First-principles data

compound  symmetry  system  method  remark  formation energy [eV]
TaMnB4  P6/mmm  neutral B-on-Mn antisite, 48-atom cell, from the pure elements  TM  doubtful: it includes the strain energy of another functional's geometry  4.37
La₅Sn₃Cl  P6₃/mcm  neutral vacancy on the Sn sublattice (VSn), vs. pure elements, 36 atoms/cell  GGA-PBEsol  -  3.04